anosovite-type tritantalum pentanitride, Zr_Ta, 4c Wyckoff site, 6 N neighbors, mean distance 2.08 Å
functional: HSE06
remark: less sure for a partly filled d or f shell
transition level ε(3+/-) measured from the VBM: 0.78 eV
transition level ε(3+/-) measured down from the CBM: 1.49 eV

free-standing puckered SnS ML with S at one Sn site
functional: rev-vdW-DF2
remark: one charge is never the lowest in HSE06 (negative U); such values missed their lab check
transition level ε(2+/+) measured from the VBM: -0.41 eV
transition level ε(2+/+) measured down from the CBM: 1.92 eV
vacuum-referenced (+2/+1) charge transition level: -5.20 eV

tetragonal perovskite barium titanium oxide, Si_i
functional: DD-RSH-CAM + a hydrogenic model with r²SCAN's band mass
remark: the perfect host is probably unstable at 0 K; a lower state may be missing; this method missed its lab check
transition level ε(2+/+) measured from the VBM: 4.35 eV
transition level ε(2+/+) measured down from the CBM: 0.00 eV
transition level ε(+/0) measured from the VBM: 4.35 eV
transition level ε(+/0) measured down from the CBM: 0.00 eV

GaN (gallium(III) nitride), Ge_N, N↑ − N↓ equivalent to 2 μB at q = +3 and 3 μB at q = +2
functional: DD-r²SCAN
remark: one charge is never the lowest (negative U); the same atoms are lower as another defect; the spin is unsure
transition level ε(3+/2+) measured from the VBM: 0.35 eV
transition level ε(3+/2+) measured down from the CBM: 3.35 eV

sinoite (disilicon dinitride oxide), V_O, ground-state structure at each charge state q
functional: r²SCAN
remark: not checked against measurements
transition level ε(2+/0) measured from the VBM: 0.67 eV
pressure dependence of the (+2/0) level above EV, d(ET − EV)/dP: -37 meV/GPa
pressure dependence of the (+2/0) level depth below EC, d(EC − ET)/dP: 103 meV/GPa

vanadium-on-hafnium defect in a suspended monolayer of 1T-HfS2
functional: dielectric-dependent range-separated hybrid r²SCAN
remark: one charge is never the lowest in HSE06 (negative U); such values missed their lab check
transition level ε(2+/+) measured from the VBM: 0.55 eV
transition level ε(2+/+) measured down from the CBM: 2.50 eV
vacuum-referenced (+2/+1) charge transition level: -6.94 eV

β-trisilicon tetranitride, H_i-O_i pair, N↑ − N↓ equivalent to 0 μB at q = +1 and 1 μB at q = 0
functional: HISS
remark: one charge is never the lowest (negative U); this method missed its lab check
transition level ε(+/0) measured from the VBM: 1.77 eV
transition level ε(+/0) measured down from the CBM: 4.86 eV

3C-carborundum, Ir_Si, ground-state structure at each charge state q
functional: HSE06
remark: not checked against measurements
transition level ε(+/0) measured from the VBM: 1.86 eV
pressure dependence of the (+1/0) level above EV, d(ET − EV)/dP: 3 meV/GPa
pressure dependence of the (+1/0) level depth below EC, d(EC − ET)/dP: -6 meV/GPa

O on Te's site in free-standing monolayer GaTe
functional: r²SCAN+rVV10
remark: depends on the cell's size; such values missed their lab check
transition level ε(0/-) measured from the VBM: 1.93 eV
transition level ε(0/-) measured down from the CBM: -0.09 eV
vacuum-referenced (0/-1) charge transition level: -3.60 eV

ordered Sc0.125Al0.875N in Cm, Zn_Sc, alloy with ordered site occupancies
functional: HSE06
remark: the host's gap may be too narrow; not checked against measurements
transition level ε(0/-) measured from the VBM: 1.11 eV
transition level ε(0/-) measured down from the CBM: 4.27 eV

2H-tungsten disulphide in P6_3/mmc, B_i
functional: r²SCAN+rVV10 with HSE06 band edges
remark: a lower state may be missing; a charge may not be stable
transition level ε(+/0) measured from the VBM: 0.36 eV
transition level ε(+/0) measured down from the CBM: 1.22 eV
transition level ε(0/-) measured from the VBM: 0.58 eV
transition level ε(0/-) measured down from the CBM: 1.00 eV

HfZrO4 in P-1, S on O's site, an ordered alloy, on the 2i site with 1 Hf + 2 Zr + 1 O neighbours at a mean 2.20 Å
functional: G0W0 from r²SCAN + r²SCAN relaxation energies
remark: the host's gap may be too narrow; the carriers probably lie mostly on the host's atoms; not converged with the cell's size; not checked against measurements
transition level ε(2+/0) measured from the VBM: 2.08 eV

Ni adatom on freestanding monolayer 1T-SnS2
functional: rev-vdW-DF2
remark: such values missed their lab check
transition level ε(2+/+) measured from the VBM: -0.87 eV
transition level ε(2+/+) measured down from the CBM: 2.36 eV
vacuum-referenced (+2/+1) charge transition level: -7.82 eV
transition level ε(+/0) measured from the VBM: 0.46 eV
transition level ε(+/0) measured down from the CBM: 1.03 eV
vacuum-referenced (+1/0) charge transition level: -6.49 eV

ZnTe (zinc telluride), Mg_i
functional: r²SCAN+rVV10 with HSE06 band edges
remark: a lower state may be missing; the guest may have taken a host atom's site; spin-orbit coupling matters here, and is left out
transition level ε(2+/0) measured from the VBM: 1.27 eV
transition level ε(2+/0) measured down from the CBM: 1.06 eV

additional cobalt atom in the amorphous GeSe2 matrix, average of the lowest-energy sites of the cells
functional: DD-PBE0 on r²SCAN geometries
remark: not checked against measurements; a learned potential made the glass; the guest binds to a flaw of the glass in some cells; charge or spin leaves the guest in some cells
transition level ε(0/-) measured from the VBM: 1.53 eV

tellurantimony (antimony tritelluride), Mg_Sb
functional: r²SCAN+rVV10 with HSE06 band edges + a hydrogenic model with r²SCAN's band mass
remark: an unsure finite-size correction; spin-orbit coupling matters here, and is left out; this method missed its lab check
transition level ε(0/-) measured from the VBM: 0.00 eV
transition level ε(0/-) measured down from the CBM: 0.43 eV

ZnSe (zinc(II) selenide), Cu_Zn
functional: DD-RSH-CAM
remark: less sure for a partly filled d or f shell; this method missed its lab check
transition level ε(0/-) measured from the VBM: 1.63 eV
transition level ε(0/-) measured down from the CBM: 1.45 eV
experiment: ZnSe (F-43m): defect level above the valence band = 0.65 eV (for Cu, acceptor), defect level below the conduction band = 1.98 eV (single crystal, for Cu, acceptor, Cu on Zn site, singly negative to neutral)

rutile titania, C_i
functional: r²SCAN with HSE06 band edges + a polaron self-interaction correction
remark: a lower state may be missing; the host's gap is unsure
transition level ε(4+/3+) measured from the VBM: 3.09 eV
transition level ε(4+/3+) measured down from the CBM: 0.29 eV

α-quartz silicon dioxide in P3_221, Ir_Si, N↑ − N↓ equivalent to 2 μB at q = -1 and 1 μB at q = -2
functional: DD-r²SCAN
transition level ε(-/2-) measured from the VBM: 8.21 eV
transition level ε(-/2-) measured down from the CBM: 2.37 eV

free-standing 2H-MoS2 monolayer with Bi at the S site
functional: HSE06
remark: such values missed their lab check
transition level ε(+/0) measured from the VBM: 0.17 eV
transition level ε(+/0) measured down from the CBM: 2.05 eV
vacuum-referenced (+1/0) charge transition level: -6.20 eV
transition level ε(0/-) measured from the VBM: 1.10 eV
transition level ε(0/-) measured down from the CBM: 1.12 eV
vacuum-referenced (0/-1) charge transition level: -5.28 eV

interstitial O inside the layer in free-standing monolayer 2H-MoTe2
functional: r²SCAN+rVV10 with spin–orbit coupling
remark: such values missed their lab check
transition level ε(+/0) measured from the VBM: -0.28 eV
transition level ε(+/0) measured down from the CBM: 1.32 eV
vacuum-referenced (+1/0) charge transition level: -5.23 eV
transition level ε(0/-) measured from the VBM: 1.23 eV
transition level ε(0/-) measured down from the CBM: -0.19 eV
vacuum-referenced (0/-1) charge transition level: -3.71 eV

alpha-GeTe in R3m, interstitial Si
functional: HSE06
remark: a lower state may be missing; spin-orbit coupling matters here, and is left out; may be too deep; a charge may not be stable; this method missed its lab check
transition level ε(-/2-) measured from the VBM: 0.49 eV
transition level ε(-/2-) measured down from the CBM: 0.24 eV

zincblende Si0.5Ge0.5 in F-43m, Sb_Si-H_i pair, ordered compound, not a random alloy, M_tot(q = +2) = 0 μB, M_tot(q = +1) = 1 μB, q = +1 in a local, not global, energy minimum
functional: HSE06
remark: one charge is never the lowest (negative U); the pair isn't bound at some charges
transition level ε(2+/+) measured from the VBM: 0.56 eV
transition level ε(2+/+) measured down from the CBM: 0.53 eV

bixbyite In2O3 in Ia-3, S on O's site, net spin 0 μB at charge +4 and 1 μB at charge +3, in a metastable form at charge +4
functional: r²SCAN
remark: the same atoms are lower as another defect; one charge is never the lowest (negative U); one charge would lose its carrier to a band; this method missed its lab check
transition level ε(4+/3+) measured from the VBM: -0.52 eV
transition level ε(4+/3+) measured down from the CBM: 2.18 eV